Computed values

TaW2Ru2 in I4/mmm
functional: MACE-MPA-0 (machine-learned potential)
remark: without LO-TO splitting
highest optical phonon frequency at Γ: 171 1/cm

hexagonal Al₃Pt₂Sc in P6/mmm, no. 191
functional: r2SCAN
remark: without LO-TO splitting
highest optical phonon frequency at Γ: 520 1/cm

tetragonal AlC₂Zr in P4/mmm, no. 123
functional: PBEsol
remark: without LO-TO splitting
highest optical phonon frequency at Γ: 657 1/cm

Ba2SrAs2 in P-3m1
functional: SOGGA
remark: without LO-TO splitting
highest optical phonon frequency at Γ: 145 1/cm

Ag2ZnSnTe4 in I-4, +2.25% biaxial strain in the (001) plane
functional: r2SCAN
remark: without LO-TO splitting
highest optical phonon frequency at Γ: 175 1/cm

Ga2NAs in P-4m2, on the lattice of Ga2NP
functional: r2SCAN
remark: without LO-TO splitting
highest optical phonon frequency at Γ: 565 1/cm

rhombohedral PdSi₂Zr in R-3m, no. 166
functional: PET-OMat-S (machine-learned potential)
remark: without LO-TO splitting
highest optical phonon frequency at Γ: 327 1/cm

Pb2SeTe in Pmm2
functional: PBEsol
remark: without LO-TO splitting
highest optical phonon frequency at Γ: 88 1/cm